Calculated properties

compound; space group; system; functional; remark; result
ordered In₀.₇₅Ga₀.₂₅P₀.₅Sb₀.₅; Cm; -; rev-vdW-DF2; doubtful: it includes the strain energy of another functional's geometry; formation energy -0.10 eV per atom
ordered Sn₀.₅Ge₀.₅O₂; Pmmm; -; HISS; -; calculated band gap 4.29 eV
InNbF₆; Fm3̄m; -; PBEsol; -; "elastic constant C44 0.51 GPa; Poisson's ratio (Hill average) 0.402"
FeAsTe; P2₁/c; -; N12; -; lowest optical phonon at the zone centre (negative if imaginary) 99.33 cm⁻¹
Lu₃ScC₂Cl₄; Pm; -; HSE06+D3(BJ); -; "hole mass (harmonic mean over directions) 0.894 m_e; shear modulus (Hill average) 32.78 GPa; Young's modulus (Hill average) 81.18 GPa; highest zone-centre vibration of the computed cell 595.7 cm⁻¹; energy of mixing from Lu2CCl2 and Sc2CCl2 in the R-3m structure 8.085 meV/atom; Poisson's ratio (Hill average) 0.238"
MgCd; P4/mmm; on the lattice of PdCd; PBEsol; -; "density of states within about 0.2 eV of the Fermi level 0.281 states/eV per atom; Drude plasma energy (mean over directions) 8.883 eV; Drude plasma energy (in the basal plane) 8.544 eV; Drude plasma energy (along c) 9.525 eV; resistivity times mean free path, ρλ (mean over directions) 8.579 10⁻¹⁶ Ω m²; resistivity times mean free path, ρλ (in the basal plane) 9.248 10⁻¹⁶ Ω m²"
Ni₂CuGa₄; I4/mmm; -; PBEsol; -; formation energy -0.24 eV per atom
Sc₄Ir₂Pt; R3̄m; -; LDA; -; volume 17.8 Å³ per atom